Calculated properties

1. SiO2(101) (α-cristobalite, 4.9 single silanols/nm²), reaction Al-O-H* + SiMe3(NMe2) → Al-O-SiMe3* + HNMe2 (next cycle's ligand exchange; following O-H* + AlMe3 → O-AlMe2* + CH4 and then O-AlMe2* + H2O → O-AlMe(OH)* + CH4 and then O-AlMe(OH)* + H2O → O-Al(OH)2* + CH4; the grafted Al is bonded to one O and one OH of the surface), A_cell = 1.63 nm²: rev-vdW-DF2//r2SCAN+rVV10 (remark: not checked against measurements; includes a rearrangement of the surface; the starting surface has a lower form) initial-state adsorption energy ΔE_ads (negative if energetically favourable) -1.15 eV
2. ordered Hf0.5Zr0.5O2 (Pc), substitutional tantalum on the hafnium site next to interstitial hydrogen (Ta_Hf–H_i), polar orthorhombic phase, Hf and Zr in alternate (001) planes, charge -1, spin 1/2, about C1 symmetry, nucleus: Zr with 7 O at 2.03 to 2.27 Å, 3.42 Å from the atom with the most spin: r2SCAN on HSE06 geometries (remark: hardly checked against measurements for such a metal; the isotropic part lacks core polarization; in a test radical the isotropic part was over 25% off the all-electron value) ⁹¹Zr anisotropic hyperfine coupling constant b (A∥ = a + 2b) 0.64 MHz
3. amorphous InZnO_x (In/Zn = 1/2), In atom (bonded to 5 O; 3.22 Å from the defect) at an O vacancy with two H 4.1 and 4.2 Å away (charge 0; as two H on metals; the missing O was bonded to 4 In; the metals nearest to the vacant site are In at 2.3 Å, In at 2.6 Å, In at 2.6 Å, In at 2.8 Å and Zn at 3.0 Å): r²SCAN (remark: not checked against measurements; a learned potential made the glass; with the core hole its sign may differ) initial-state contribution to the In 1s binding energy shift from the average over In atoms in the defect-free film 0.60 eV, In 1s binding energy shift without final-state effects, relative to the same atom in the absence of the defect 0.05 eV
4. Si at the Mo/TaN coincidence phase boundary, (110) plane of Mo against the N-terminated (0001) plane of WC-type TaN, interfacial solute density of one atom per 1.05 nm², 15:14 surface cells in coincidence at 0.4°, TaN side strained by 1.4% and -0.7%: r²SCAN (remark: not checked against measurements; an idealized interface, with no sites tried inside the TaN; the fracture surfaces are metastable) E_seg,FS (solute, bulk Mo substitutional site to TaN fracture surface, negative if bound) -1.24 eV
5. a-Si2N2O with coverages of 1.7 nm⁻² for NH2, 3.4 nm⁻² for OH and 3.4 nm⁻² for NH, etch step (*N)(*O)2Si(OH) + H2O(g) → (*N)(*O)Si(OH)2 + *OH (H2O breaking the Si-O back bond), at the Si atom initially coordinated to three O at 1.62, 1.63 and 1.63 Å and one N at 1.71 Å, breaking the 1.63 Å bond, 1.18 nm² supercell: HSE06-D3(BJ)//r2SCAN+rVV10 (remark: one patch of a glass that a learned potential made; one site of one small amorphous model; the surface is metastable, as it has a lower form) theoretical pre-reaction bandgap of the thin slab with surface states 5.24 eV, position of the slab's highest filled level prior to reaction, with the vacuum level set to zero -6.43 eV, E_LUMO − E_vac of the slab before reaction -1.19 eV
6. bulk CdTe (F-43m) in which 6.25% of the tellurium sites are occupied by phosphorus (impurity density 9.0×10²⁰ cm⁻³), periodic doping, neutral charge state, lattice vectors held at pristine r2SCAN+rVV10 values, SOC off: TASK on r2SCAN geometries (remark: not checked against measurements) penetration of the Fermi level into the valence band of the impurity-free host with as many holes in a uniform negative background 0.198 eV
7. conversion of surface-bound BH3 to surface-bound BH2 and one H adatom on Ir(111) with acac preadsorbed at an areal density of 1.9 nm⁻², 1.61 nm² cell, acac: acetylacetonate: harmonic transition-state theory on rev-vdW-DF2 (remark: this method missed its lab check on clean surfaces' barriers; the saddle is mainly another motion than the bond's breaking; further bonds break past the saddle) lg(k_fwd/s⁻¹) at 200 °C 12.7, lg(k_fwd/s⁻¹) at 300 °C 12.7, lg(k_fwd/s⁻¹) at 400 °C 12.8, log10 of the backward rate constant in site⁻¹ s⁻¹ at 300 °C and unit coverages 12.3
8. clean NiSi(010) (Pnma setting, b the shortest axis), Cl atom (in Cl3Nb; bonded to Nb, and to Si of the surface; Cl-Nb 2.91 Å, Cl-surface Si 2.13 Å) of reacted NbCl5 (split into Cl3Nb (on Ni and Si), Cl (on Si) and Cl (on Ni and Si)), at a coverage of 0.89/nm²: RPBE ΔSCF on r2SCAN+rVV10 geometries (remark: not checked against measurements; the thin slab distorts; the surface is metastable, as it has a lower form; other products may be lower) ΔEB(Cl 2p3/2) + Φ(adsorbate-free surface), relative to the average over 5 Cl bonded to Nb in gaseous NbCl5 -2.61 eV
9. the reaction Si3H8* → SiH3SiH2SiH2* + H* on Si-terminated CoSi2(111) precovered with 6.3 CH2CHCH2 per nm², 1.12 nm² cell: harmonic transition-state theory on r2SCAN+rVV10//rev-vdW-DF2 (remark: the same calculation in rev-vdW-DF2 missed its lab check on clean surfaces' barriers; the barrier may be too high, as the path starts above the reactants' lowest state; the surface itself rearranges; the layer rearranges into a higher form than its reference, and a lower one may exist; the search may have missed a lower arrangement of the layer; a lower path may have been missed; only an estimate, as no saddle converged) log10(reaction probability per collision from the gas) at 300 °C, site blocking by the layer ignored -15.0
10. 4H-SiC (P63mc), Ni on Si's site, 4H polytype, hexagonal (h) Si site, charge -2, 2 unpaired electrons, no free-carrier scattering, 1e20 defects/cm³, averaged over directions: PBEsol (partly with r2SCAN force constants) + T-matrix and Boltzmann transport (remark: the same calculation in r2SCAN missed its lab check on dopants that give free carriers; leaves out scattering by the defect's spin or reorientation; from a small supercell, whose images affect the defect strongly; the force constants are rough; sensitive to a small gap between the defect's levels) κL (300 K, defect mass perturbation only) 265 W m⁻¹ K⁻¹
11. TiF3 adsorbed on the Si/Ti-terminated Ti5Si3(0001) surface: optB88-vdW//rev-vdW-DF2 (remark: the same calculation in rev-vdW-DF2 missed its lab check on binding energies; the program warned about an electronic state) ΔG of adsorption at 200 °C and a pressure of 10 Pa, harmonic adsorbate model -2.14 eV, ΔG of adsorption at 300 °C and a pressure of 10 Pa, harmonic adsorbate model -1.85 eV, ΔG of adsorption at 400 °C and a pressure of 10 Pa, harmonic adsorbate model -1.57 eV
12. wurtzite GaN (P63mc), B on Ga's site next to Li on Ga's site, net spin 1 μB at charge +1 and 0 μB at charge 0, in a metastable form at charge 0: r²SCAN (remark: the same atoms are lower as another defect; the spin is unsure; this method missed its lab check) (+1/0) charge transition level above the VBM 0.92 eV, (+1/0) charge transition level below the CBM 1.45 eV
13. H abstraction step Rh(N,N′-dimethylacetamidinate)(CO)2* → Rh(CH3NC(CH3)NCH2)(CO)2* + H* on rhodium(111) at an Al precoverage of 11.4 nm⁻², 1.57 nm² cell, Me-amd: N,N'-dimethylacetamidinate: rev-vdW-DF2 (remark: this method missed its lab check on clean surfaces' barriers; the layer has a lower arrangement that the search missed; the surface itself rearranges; the search may have missed a lower arrangement of the layer) ETS relative to the gas-phase reactant -2.77 eV
14. amorphous GaZnO_x (Ga/Zn = 1/5), Zn atom (bonded to 4 O and 1 H; to 4 O without the defect; 1.78 Å from the defect) at an O vacancy holding one H (charge +1; as H on metal; the missing O was bonded to 1 Ga and 3 Zn; nearest metals Zn at 1.9 Å, Ga at 2.0 Å, Zn at 2.0 Å, Zn at 2.4 Å and Zn at 3.1 Å): r²SCAN (remark: not checked against measurements; a learned potential made the glass; without the cell's charged background, about 0.2 eV higher per unit of positive charge; with the core hole its sign may differ) initial-state contribution to the Zn 1s binding energy shift from the average over Zn atoms in the defect-free film -0.20 eV, Zn 1s binding energy shift without final-state effects, relative to the same atom in the absence of the defect -0.17 eV
15. CH on Se's site in free-standing monolayer PdSe2 (pentagonal): HSE06 (remark: such values missed their lab check) (0/-1) charge transition level above the VBM 0.87 eV, (0/-1) charge transition level below the CBM 1.35 eV, ε(0/-1) vs. vacuum -5.11 eV
16. hydrogenated amorphous silicon carbonitride (a-SiCN:H, 21 at.% H, Si46N32C26H28 cell), reaction Si-C + HCl → Si-Cl + H-C of one molecule with one Si-C bond, at one 1.94 Å bond picked for a low transition state, with the attacked Si bonded to 2 N and 2 C, and the leaving C to 4 Si at angles of 85°, 91° and 134° to the bond, with the molecule beside it, before it reacts: r2SCAN+rVV10 (remark: the glass is a bond-switching model) q_Bader(attacked Si) 2.92 e, q_Bader(leaving C) -2.85 e, atoms-in-molecules (AIM) net charge of the molecule's chlorine -0.49 e, Bader charge q(H) of the transferred atom 0.40 e
17. Ga-terminated GaAs(001)/Al2O3 heterostructure, Ga atom (bonded to 1 O at 1.86 Å, 1 Cl at 2.22 Å and 2 As at 2.41 to 2.42 Å; bonded to the added Cl; 0.8 Å into the GaAs from the interface) at a Ga dangling bond (backed by two As and one O) with added Cl (charge 0; 0.2 Å into the GaAs from the interface) in a stack: HSE06 (remark: one small model of the interface) q_IAO(Ga) in the ground state 0.51 e
18. Si (silicon), gold at a substitutional site next to antimony at a substitutional site (AuSi–SbSi), charge +1, spin 1/2, about Cs symmetry, nucleus: Si with 4 Si at 2.35 to 2.37 Å, 6.07 Å from the atom with the most spin, mean of 2 alike: r2SCAN on HSE06 geometries (remark: the ground state is unsure) spin density integrated over the atom's Voronoi cell 0.033 electrons
19. N-doped amorphous Ga-Zn-O (one N_O, Ga:Zn = 1:1), mean across sites, EF at CBM, reservoirs ½N2 and ½O2: DD-PBE0 (remark: a learned potential made the glass; not checked against measurements, and a related check on crystals missed; a single hole may be bound too weakly) formation energy in charge state 0 4.64 eV
20. the aqueous equilibrium [Sb(OH)6]⁻ + H3PO4 ⇌ [Sb(H2PO4)(OH)5]⁻ + H2O, ligand, in any protonation state: phosphate: DLPNO-CCSD(T)/CBS//B3LYP-D4 plus ωB97M-V/SMD solvation with no outer waters (remark: not checked against measurements, and ωB97M-V/SMD's mean absolute error on binding constants is 9.3 log units) log K at 25 °C 8.0
21. an O vacancy with added Cl near the interface of amorphous HfO2 on amorphous SiO2, 5.5 Å into the amorphous HfO2 from interface 1: r²SCAN (remark: one site in one model; not checked against measurements) Cl binding energy at fixed charge state q = +1 (free-atom reference, positive = bound) 4.29 eV, Cl binding energy at fixed charge state q = 0 (free-atom reference, positive = bound) 3.81 eV
22. antipolar Pbca phase of Hf0.5Zr0.5O2 with 6.25% cation-site Al and 3.12% anion-site Cl substitution, fully relaxed, single Hf15Zr15Al2O62Cl2 SQS: LDA (remark: not checked against measurements) energy referenced to the polar Pca21 structure 2.8 meV per formula unit
23. TiRu (Pm-3m), vacancy-mediated lanthanum diffusion, begun from La on an Ru site and an Ru vacancy, lowest pair configuration with La relocated to an Ti site: RPBE on r2SCAN geometries (remark: the same calculation in r2SCAN missed its lab check; a structure wasn't relaxed in its final electronic state; may not be converged with the cell's size; an upper bound) activation energy of diffusion at a fixed vacancy concentration 2.91 eV
24. zinc-blende InP (F-43m), Cr on In's site, neutral, 3 unpaired electrons: r2SCAN + T-matrix (remark: not checked against measurements; leaves out scattering by the defect's spin or reorientation; rough, as its electronic state depends on the k-points) first (lowest) phonon-scattering resonance frequency, from phase shifts, whether sharp or broad 0.84 THz